DFT results

Compound	Space group	Case	Method	Remark	¹⁴N HFC principal value Aii (lowest in magnitude) [MHz]	¹⁴N A-tensor eigenvalue of intermediate magnitude [MHz]	¹⁴N HFC tensor principal value of greatest magnitude [MHz]	Part of the ¹⁴N hyperfine constant a_iso due to core-electron spin polarization [MHz]
beta-Si3N4	P6_3/m	point defect O_i, charge -1, spin 1/2, about Cs symmetry, nucleus: N with 3 Si at 1.74 to 1.75 Å, 2.5 Å from the atom with the most spin	HSE06 hybrid DFT	this charge is never the stable one	2.50	2.52	13.6	-3.46